Calculated properties

With rev-vdW-DF2, we obtain for an ordered monolayer of the phosphonic acid C11H25O4P (R-PO(OH)2 → RPO3H* + H*, R = 11-hydroxyundecyl, H* on a surface anion) on unmodified ZrO2(-111) in the monoclinic phase (2.25 molecules/nm², 1 per cell) (remark: this kind of calculation missed its lab check; protons moved, so the layer isn't quite the equation's product) a SAM thickness (uncoated surface's top atom to molecules' top atom, H atoms excluded) of 8.2 Å.
With rev-vdW-DF2, we obtain for an ordered monolayer of the phosphonic acid C10H6F17O3P (R-PO(OH)2 → RPO3H* + ½ H2, R = 1H,1H,2H,2H-perfluorodecyl) on adsorbate-free Al(111) surface (2.42 molecules/nm², 1 per cell) (remark: this kind of calculation missed its lab check) a SAM thickness (uncoated surface's top atom to molecules' top atom, H atoms excluded) of 11.6 Å.